Calculated properties

* NbMoGa6 in P4/mmm, cell parameters taken from NbMoAl6: r2SCAN mean nearest-neighbour distance 2.694 angstrom, average of the 12 shortest interatomic distances from the Ga site 2.793 angstrom
* CoNi2Cu3Sn6 in P3m1, cell parameters taken from CoAu2Cu3Sn6: r2SCAN mean nearest-neighbour distance 2.632 angstrom, average of the 8 shortest interatomic distances from the Ni site 2.661 angstrom
* CsHgScF6 in P312, cell parameters taken from CsHgGaF6: HSE06 mean nearest-neighbour distance 2.154 angstrom, average of the 6 shortest interatomic distances from the Sc site 2.020 angstrom
* Sr2LaNbO6 in C2/m, cell parameters taken from Ba2LaNbO6: r2SCAN mean nearest-neighbour distance 2.182 angstrom, average of the 5 shortest interatomic distances from the Sr site 2.646 angstrom
* Ni2Au3CuSn6 in P-31m, ε_biax = +1% in the (0001) plane, all other strains zero: r2SCAN mean nearest-neighbour distance 2.658 angstrom, shortest Au–X distance (X in the first shell) 2.659 angstrom, distance from gold to the furthest atom in its first coordination sphere 2.897 angstrom
* YCo5 in P6/mmm, +1.5% uniaxial strain along [11-20], other dimensions held: PBEsol mean nearest-neighbour distance 2.466 angstrom, shortest Co–X distance (X in the first shell) 2.389 angstrom, distance from cobalt to the furthest atom in its first coordination sphere 2.455 angstrom
* ScPt2Ga7 in I4/mmm, +2.4% biaxial strain in the (110) plane, other dimensions held: r2SCAN mean nearest-neighbour distance 2.643 angstrom, shortest Pt–X distance (X in the first shell) 2.537 angstrom, distance from platinum to the furthest atom in its first coordination sphere 2.651 angstrom
* Ni3Au2Ga2 in C2/m, on the lattice of Pd3Au2Ga2: PBEsol mean nearest-neighbour distance 2.547 angstrom, mean first-shell distance at the Ni site 2.724 angstrom
* Mg2Ti4CN in P-3m1, cell parameters taken from Mg2Zr4CN: r2SCAN mean nearest-neighbour distance 2.468 angstrom, average of the 3 shortest interatomic distances from the Ti site 2.185 angstrom
* hexagonal gallium(II) sulfide, sheared by +2.25% between the [11-20] and [1-100] axes: HSE06+D3 mean nearest-neighbour distance 2.320 angstrom, shortest S–X distance (X in the first shell) 2.320 angstrom, distance from sulfur to the furthest atom in its first coordination sphere 2.335 angstrom
* TiTaCr2C4 in R-3m, cell parameters taken from ZrTaCr2C4: PBEsol mean nearest-neighbour distance 2.141 angstrom, average of the 6 shortest interatomic distances from the Ti site 2.191 angstrom
* 6R-tantalum disulfide, sheared by +1.2% between the [11-20] and [0001] axes: r2SCAN+D3(BJ) mean nearest-neighbour distance 2.463 angstrom, shortest Ta–X distance (X in the first shell) 2.459 angstrom, distance from tantalum to the furthest atom in its first coordination sphere 2.473 angstrom
* Ti2FeIr2PdZnGa in I212121, +2.4% uniaxial strain along [100], other dimensions held: PBEsol mean nearest-neighbour distance 2.598 angstrom, shortest Zn–X distance (X in the first shell) 2.609 angstrom, distance from zinc to the furthest atom in its first coordination sphere 3.358 angstrom
* Pd4CuIn5 in P3m1, ε_biax = +2% in the (0001) plane, all other strains zero: r2SCAN mean nearest-neighbour distance 2.737 angstrom, shortest In–X distance (X in the first shell) 2.728 angstrom, distance from indium to the furthest atom in its first coordination sphere 2.801 angstrom
* Al4SiO8 in C2/m, ε_biax = -3.6% in the (001) plane, all other strains zero: HSE06 mean nearest-neighbour distance 1.736 angstrom, shortest Si–X distance (X in the first shell) 1.707 angstrom, distance from silicon to the furthest atom in its first coordination sphere 1.809 angstrom
* SrCd2Sn2 in P2_1/m, cell parameters taken from SrZn2Sn2: r2SCAN mean nearest-neighbour distance 2.820 angstrom, mean first-shell distance at the Cd site 2.812 angstrom